{"formula": "Ti2Cu3", "sg": "Cmcm", "case": "+3% shear strain between [001] and [100]", "xc": "DFT (PBEsol)", "DOS near EF (about ±0.2 eV) [states/eV per atom]": 0.730, "spin polarization ratio near the Fermi energy [%]": -8.93, "maximum spin magnetic moment on a single atom [Bohr magnetons]": 0.292, "E_strain [meV atom⁻¹]": 2.730, "stress in shear [GPa]": 2.155}
{"formula": "tetragonal zirconium niobium nitride (ZrNbN)", "sg": "P4/nmm, #129", "xc": "optB86b-vdW", "DOS near EF (about ±0.2 eV) [states/eV per atom]": 0.478}
{"formula": "CuIn2Bi", "sg": "R3m", "xc": "r²SCAN+D4", "DOS near EF (about ±0.2 eV) [states/eV per atom]": 0.426, "⟨vF⟩ [10⁵ m/s]": 9.119}
{"formula": "tetragonal intermetallic MnCdAl₂", "sg": "I4/mmm, #139", "xc": "DFT (r2SCAN)", "remark": "not the ground state", "DOS near EF (about ±0.2 eV) [states/eV per atom]": 0.538, "⟨vF⟩ [10⁵ m/s]": 4.583, "spin polarization ratio near the Fermi energy [%]": -53.00, "maximum spin magnetic moment on a single atom [Bohr magnetons]": 2.933}